Simulation summary

Y3Ru2Au (space group #123) was studied in r²SCAN, where its ΔEf equals -0.6 eV/atom.